Relaxed structures from a DFT study of N on O's site near the interface of amorphous HfO2 on amorphous InGa3Zn2O8

They can include metastable forms and reference structures, such as a clean host or a free molecule. Learned potentials proposed many of the starting structures, and made any amorphous part.

A periodic cell (Ga60Hf80In20NO319Zn40, charge -1), relaxed in HSE06:
520
Lattice="11 11 0 -11 11 0 0 0 25.96" pbc="T T T"
O -4.742 8.404 0.01
O 6.291 8.367 0.02
Ga 0.855 4.822 0.171
Ga 0.866 15.872 0.172
O 0.637 1.339 0.419
O 0.635 12.342 0.375
Ga 1.798 9.33 0.56
Ga -9.194 9.376 0.568
O 4.52 5.741 0.736
O -6.707 10.994 0.661
O 4.282 10.982 0.663
O 4.486 16.759 0.731
O 0.499 8.053 0.848
O 0.55 19.049 0.788
O -0.729 5.814 0.941
O -7.56 8.471 0.915
O 3.443 8.451 0.904
O -0.74 16.86 0.939
Zn -6.24 12.889 1.013
Zn 4.753 12.894 0.98
In -1.253 2.44 1.118
In -1.253 13.437 1.102
O -3.287 9.949 1.306
O 7.693 9.977 1.308
O 1.829 5.495 1.651
O -3.824 5.84 1.696
Zn -3.708 11.84 1.695
Zn 7.276 11.867 1.698
O 1.814 16.51 1.67
O -3.811 16.864 1.718
Zn -3.932 7.955 1.772
Zn 7.081 7.97 1.804
In -1.219 9.796 1.823
In 9.762 9.834 1.856
O 1.039 10.363 1.932
O -9.995 10.358 1.959
Ga -6.503 9.774 2.086
Ga 4.498 9.777 2.097
Ga 1.398 12.287 2.127
O -4.774 13.619 2.141
O 6.209 13.622 2.134
Zn -5.287 15.574 2.098
Zn 5.69 15.584 2.074
Ga -9.606 12.291 2.17
O -7.855 13.026 2.202
O 3.146 13.024 2.176
Ga 0.516 6.747 2.264
O -1.992 7.76 2.342
Ga 0.493 17.779 2.254
O -1.96 18.812 2.348
O 0.58 3.026 2.427
In 3.469 6.763 2.445
O 0.582 14.018 2.391
Ga -2.113 5.61 2.539
O -1.653 11.852 2.469
O 9.334 11.871 2.49
Ga -2.104 16.604 2.542
In 3.447 17.769 2.46
O -2.102 3.722 2.571
O -2.099 14.721 2.553
Zn 2.61 3.845 2.71
Zn 2.608 14.842 2.688
O -5.792 8.072 2.859
O 5.219 8.085 2.86
O -5.234 11.048 2.968
O 5.766 11.062 2.99
O 1.722 7.839 3.139
O 1.697 18.857 3.135
O 4.224 4.921 3.368
O 4.215 15.903 3.36
O -7.669 10.162 3.461
O 3.333 10.168 3.465
O -0.409 16.781 3.539
O -0.411 5.787 3.551
Zn -3.443 13.86 3.627
Zn 7.532 13.874 3.622
Ga -9.502 9.66 3.741
Ga 1.5 9.654 3.71
Zn -6.977 11.994 3.73
Zn 4.036 12.012 3.703
Ga 0.156 4.069 3.928
Ga 0.156 15.058 3.887
O -0.712 9.631 3.956
O -0.728 20.662 4.001
O -9.819 11.749 4.099
O 1.164 11.754 4.062
O -2.822 6.043 4.301
O -2.816 17.07 4.291
Ga -4.258 10.646 4.448
In -1.958 7.951 4.484
Ga 6.744 10.673 4.476
In -0.919 11.786 4.496
In 10.094 11.805 4.532
In -1.963 18.974 4.501
O 1.897 4.304 4.571
O 1.89 15.252 4.559
Ga -5.559 7.877 4.704
Ga 5.44 7.892 4.715
O -3.909 8.883 4.666
O 7.087 8.905 4.67
O 3.486 6.922 4.876
O -2.986 11.965 4.928
O 3.445 17.876 4.869
O 8.029 11.977 4.956
O -0.76 13.957 5.036
O -0.69 2.942 5.102
O -4.415 14.606 5.057
O 6.59 14.571 5.093
Ga 3.465 5.078 5.156
Ga 3.452 16.037 5.154
O -7.326 12.97 5.288
O 3.68 12.95 5.285
Ga -3.791 5.191 5.564
O 1.601 9.327 5.561
Ga -3.777 16.21 5.558
O 1.588 20.273 5.579
O -5.115 6.436 5.707
O 5.912 6.465 5.728
O -5.149 11.231 5.94
O 5.874 11.261 5.981
In 1.889 12.244 6.01
Ga 2.76 8.063 6.101
In -9.11 12.3 6.068
Zn -5.928 13.924 6.15
Ga 2.738 19.002 6.115
Zn 5.069 13.887 6.182
O -6.448 8.681 6.303
O 4.569 8.719 6.325
O -1.279 7.908 6.436
O -0.206 11.327 6.536
O -1.286 18.906 6.453
O -0.187 0.348 6.575
Zn 0.011 9.32 6.681
Zn 0.002 20.329 6.691
O 4.078 4.547 6.818
Ga -3.567 12.08 6.754
Ga 7.472 12.107 6.786
Ga -0.561 14.398 6.807
O 4.069 15.518 6.827
Ga -0.489 3.368 6.889
Ga -6.286 10.368 7.07
Ga 4.732 10.4 7.105
O -0.494 5.155 7.232
O -3.089 5.204 7.29
O 1.04 13.624 7.32
O -0.449 16.145 7.276
O -3.032 16.176 7.261
Zn -5.355 7.237 7.406
Zn 5.63 7.242 7.428
O -7.989 10.993 7.373
O 3.012 11.013 7.382
O 1.111 2.638 7.451
O -4.672 13.324 7.532
O -1.892 2.326 7.623
Ga -1.904 6.629 7.605
O -1.906 13.33 7.588
O 6.339 13.329 7.584
Ga -1.878 17.61 7.615
O 2.005 7.497 7.668
O 2.032 18.418 7.7
O -2.688 10.76 7.769
O 8.327 10.766 7.799
Zn 0.908 5.909 8.163
O -3.612 7.665 8.208
O 7.383 7.657 8.231
Ga -1.083 11.645 8.195
Ga 9.946 11.634 8.248
Zn 0.902 16.905 8.298
O -5.222 10.394 8.54
O 5.787 10.421 8.586
O 0.379 20.815 8.647
In -3.305 3.621 8.701
Ga 4.217 4.696 8.749
O 0.375 9.858 8.657
In -3.324 14.599 8.698
Ga -3.581 9.427 8.835
Ga 7.44 9.427 8.85
Ga 4.205 15.672 8.761
O -6.471 6.658 8.871
O 4.502 6.685 8.897
Ga -8.816 10.36 8.911
Ga 2.185 10.357 8.901
Zn 1.776 13.668 9.021
Zn -5.563 12.515 9.109
O 3.767 13.88 9.149
Zn 1.945 2.538 9.22
O -0.833 6.932 9.183
Zn 5.506 12.521 9.187
O -7.114 13.925 9.245
O -0.826 17.893 9.209
Ga 2.799 7.414 9.412
Ga 2.832 18.395 9.434
O 2.289 5.505 9.476
O -4.965 15.71 9.457
O -7.552 9.17 9.557
O 3.451 9.196 9.553
O 5.992 15.644 9.561
O 2.362 16.472 9.598
Ga -0.305 8.717 10.001
O -9.019 11.748 10.003
O 1.957 11.79 9.987
O -1.102 12.012 10.033
Ga -0.289 19.736 10.029
O 8.928 9.328 10.131
O -2.089 9.357 10.122
O 9.912 11.958 10.081
O -3.849 13.042 10.066
O 7.177 13.085 10.129
In -4.702 6.645 10.183
In 6.335 6.662 10.17
O -2.193 4.224 10.473
O -4.625 8.833 10.461
O 6.409 8.861 10.475
O -2.202 15.166 10.507
O 0.763 3.28 10.584
O 1.328 7.901 10.584
O 1.318 18.852 10.587
Ga -1.471 5.912 10.661
Ga -6.187 9.867 10.686
Ga 4.835 9.879 10.686
O -6.139 11.664 10.712
Ga -1.479 16.876 10.68
O 4.834 11.697 10.766
O 1.1 14.167 10.751
Ga -2.725 11.926 10.976
Ga 8.315 11.954 11.022
Zn 0.474 11.483 11.141
Ga 1.658 4.798 11.196
O -2.884 6.901 11.154
Zn -10.426 11.556 11.198
In 3.341 13.008 11.185
O -2.86 17.889 11.187
Ga 1.828 15.83 11.399
O 3.346 4.254 11.588
Zn 7.26 14.513 11.608
O -0.025 5.541 11.693
Ga -3.102 8.825 11.664
Ga 7.927 8.836 11.678
In -6.788 13.325 11.657
Zn -3.796 14.455 11.682
O 3.516 15.026 11.694
O -0.038 16.349 11.659
O 0.071 9.647 11.834
O 0.101 20.645 11.843
O -5.936 6.676 11.863
O 5.207 6.672 11.896
In -0.722 14.126 11.995
In -0.727 3.159 12.086
O -3.385 10.697 12.178
O 7.678 10.724 12.221
O -6.547 9.39 12.406
O 4.465 9.362 12.387
Ga 4.692 5.082 12.503
Ga 1.141 8.129 12.504
O -2.58 13.052 12.484
O 8.403 13.117 12.519
Ga 4.718 16.057 12.525
Ga 1.125 19.072 12.482
N -5.333 14.498 12.803
O 2.076 17.347 12.792
O 0.115 1.329 12.925
O 2.077 6.506 12.907
O -7.988 12.172 12.921
O 0.076 12.312 12.866
O 2.912 12.036 12.963
O 6.21 15.127 13.016
Zn -5.356 8.075 13.181
Zn 5.682 8.073 13.206
O 1.22 3.84 13.26
O 1.254 14.783 13.325
O -3.452 8.263 13.356
O 7.583 8.303 13.37
Zn 10.37 10.45 13.447
O -0.427 18.445 13.39
O -0.414 7.546 13.474
Zn -0.599 10.431 13.473
Zn -7.616 10.338 13.577
Zn 3.471 10.259 13.666
O -1.38 15.229 13.702
O -1.317 4.299 13.781
Hf 0.173 16.542 13.82
Hf 0.251 5.635 13.853
O 2.116 19.633 14.042
Hf 1.747 2.152 14.057
O 2.093 8.746 14.107
Hf -3.591 11.793 14.059
Hf 7.441 11.841 14.107
Hf 1.651 13.048 14.095
O 4.297 5.377 14.326
O 4.231 16.226 14.353
Zn -2.055 7.616 14.51
Zn -2.078 18.557 14.516
Hf 3.148 6.982 14.692
O -2.102 10.682 14.701
O 8.89 10.701 14.746
Hf 3.129 17.917 14.678
O 5.786 13.073 14.76
O -5.28 12.776 14.929
O -6.072 7.831 14.97
O 4.872 8.057 14.969
O 0.399 10.662 15.137
Hf -5.755 14.746 15.081
Hf 5.667 15.044 15.089
O 0.352 21.538 15.11
O -4.787 10.403 15.247
O 6.1 10.66 15.286
O -2.492 13.112 15.285
O 8.604 13.162 15.329
O 1.587 16.703 15.304
O 1.653 5.715 15.358
O -7.891 10.758 15.442
O -7.828 13.952 15.389
O -3.99 15.829 15.424
O 3.108 13.581 15.517
O -0.901 5.968 15.637
O 3.242 10.7 15.553
Hf -2.161 15.131 15.629
O -1.038 16.915 15.554
O -3.728 5.067 15.651
O 0.712 1.962 15.787
Hf -1.884 4.152 15.781
O 0.543 13.052 15.785
Hf -1.065 11.843 16.094
Hf 10.022 11.82 16.099
Hf 4.608 12.029 16.121
O -3.1 18.872 16.137
O -2.941 7.875 16.183
Hf 1.566 9.448 16.166
Hf 1.559 20.415 16.154
Hf -6.214 11.513 16.295
Hf -4.787 8.676 16.392
Hf 6.128 8.877 16.425
O 2.678 7.673 16.625
O 2.697 18.654 16.58
O -0.052 19.043 16.727
O -0.004 8.119 16.803
O -0.016 4.024 16.978
O -0.076 15.061 16.987
Hf 0.57 17.112 17.005
Hf 1.94 3.01 17.133
Hf 0.676 6.2 17.072
O -5.676 14.944 17.116
O 5.398 14.935 17.092
Hf 1.817 13.965 17.17
O 5.431 7.184 17.528
O -6.201 9.726 17.51
O 10.054 10.348 17.513
O -1.032 10.4 17.548
O -5.489 7.138 17.621
O 5.924 12.186 17.644
O -2.619 15.329 17.601
O -2.521 4.229 17.722
O -4.903 12.148 17.713
Hf -1.912 19.456 17.724
Hf -1.877 8.486 17.833
O -7.424 12.759 17.773
Hf -4.279 16.583 17.77
O -1.38 1.777 17.901
Hf -4.131 5.538 17.868
O 7.456 9.676 17.909
O -8.854 10.066 17.905
O 2.159 10.068 17.923
O -1.488 12.859 17.866
O 3.466 12.855 17.909
O 2.172 4.839 18.016
O -3.625 9.558 18.04
O 4.922 9.694 17.956
O 2.116 15.838 17.967
Hf -7.335 8.061 18.411
Hf 3.652 8.077 18.447
O 1.188 1.856 18.614
O 1.013 12.722 18.587
O -2.759 6.782 18.723
O -2.829 17.831 18.666
Hf -5.699 13.784 18.815
Hf 5.253 13.795 18.84
Hf -1.009 14.675 18.809
Hf -0.874 3.586 18.881
O -0.235 5.706 18.897
O -0.284 16.779 18.87
O 1.649 7.502 19.035
O 1.675 18.552 19.035
Hf 6.371 10.896 19.226
Hf -0.852 11.492 19.24
Hf -4.438 10.988 19.343
Hf 10.032 11.338 19.279
Hf -8.308 11.502 19.28
Hf 2.654 11.465 19.342
O -4.946 15.753 19.428
O 6.134 15.667 19.498
O -0.919 19.435 19.545
O -0.872 8.365 19.61
O 3.817 17.373 19.62
O 3.831 6.438 19.677
O 6.893 13.048 19.821
Hf 1.781 5.609 19.928
O -4.033 13.1 19.862
Hf 1.755 16.638 19.882
O -7.526 9.399 20.018
O -6.324 11.922 19.969
O 4.598 11.919 20.014
O 3.252 9.402 20.125
O -10.208 10.757 20.146
O 8.314 10.776 20.132
O 0.781 10.743 20.188
O -2.534 10.813 20.17
O -2.206 15.532 20.179
O -2.097 4.444 20.276
O 0.697 14.916 20.264
O -1.068 2.013 20.442
O 0.746 3.886 20.356
O -6.815 14.406 20.423
O 4.164 14.429 20.449
Hf -1.596 17.486 20.4
Hf -1.531 6.434 20.46
O -1.162 13.129 20.464
Hf 0.888 19.75 20.512
Hf 0.952 8.742 20.556
O 6.112 9.73 20.963
O -4.774 9.771 20.986
O -8.592 12.531 21.145
O 2.32 12.621 21.144
Hf 4.734 5.299 21.165
Hf 4.697 16.316 21.189
O 0.405 6.736 21.297
Hf -3.336 14.27 21.327
Hf 7.54 14.288 21.26
O 0.363 17.787 21.261
O -2.958 18.678 21.332
O -2.905 7.654 21.353
Hf 0.609 2.242 21.502
Hf 0.534 13.363 21.532
O 2.625 16.601 21.72
O 2.667 5.568 21.752
Hf -6.58 9.058 21.843
Hf -2.816 9.596 21.841
Hf 8.059 9.615 21.823
Hf 4.349 9.023 21.885
O -0.773 20.495 21.915
O -4.405 4.915 22.011
O -5.714 7.182 21.985
O 5.284 7.159 22.021
O -0.666 9.436 21.985
Hf -6.761 12.993 22.003
Hf 4.17 12.997 22.013
O -4.38 15.888 21.981
O 2.284 19.45 22.076
O 2.28 8.399 22.17
O -1.907 16.646 22.414
O -1.894 5.673 22.506
O 4.188 10.948 22.535
O -6.721 10.962 22.531
O -4.749 13.146 22.525
O 6.177 13.154 22.515
O -2.346 2.779 22.893
O -6.757 14.947 22.9
O 4.19 14.975 22.903
Hf -3.78 17.65 22.933
Hf -3.773 6.674 22.959
O -2.284 13.814 22.988
Hf 1.632 17.79 23.047
O 0.484 3.407 23.125
Hf 1.628 6.724 23.086
O 0.46 14.515 23.137
O 0.43 0.903 23.235
O 0.422 11.957 23.241
O -3.823 8.721 23.472
O 7.191 8.679 23.51
O -2.277 10.718 23.517
O 8.636 10.747 23.501
Hf -0.379 21.152 23.729
Hf -1.322 4.287 23.819
Hf -0.272 10.143 23.786
Hf -1.37 15.422 23.905
O 0.316 19.224 23.939
O 0.362 8.174 24.006
O -6.747 8.917 24.007
O 4.271 8.916 24.032
O -7.824 12.695 24.016
O 3.149 12.705 24.041
O 3.106 6.337 24.418
Hf -3.897 13.206 24.43
Hf 7.084 13.21 24.394
O 3.093 17.37 24.383
O 0.289 5.751 24.498
O -5.226 5.972 24.474
O 5.794 5.953 24.47
O 0.314 16.814 24.501
Hf -7.054 10.852 24.561
Hf 3.906 10.854 24.566
Hf 1.281 2.131 24.679
O -4.897 11.302 24.708
O 6.062 11.309 24.693
Hf 1.25 13.206 24.662
O -2.483 17.518 24.687
Hf 4.135 4.465 24.777
O -2.574 6.696 24.756
Hf 4.13 15.498 24.781
O -2.975 3.954 24.994
O -9.06 10.327 24.984
O 1.9 10.268 24.958
Hf -3.483 9.931 25.14
O -2.992 14.938 25.077
Hf 7.476 9.944 25.153
Hf -0.81 7.329 25.398
Hf 4.634 7.44 25.362
Hf -6.387 7.464 25.362
O -5.593 13.996 25.413
O 5.41 14.018 25.399
Hf -0.804 18.374 25.387
O -0.335 3.463 25.523
O 2.32 3.8 25.458
O -1.366 9.409 25.526
O -0.332 14.516 25.541
O 2.323 14.84 25.469
O -1.415 20.406 25.506
Zn -3.772 5.499 25.789
Zn -3.794 16.506 25.816
O -2.773 12.307 25.901
O 8.201 12.329 25.892
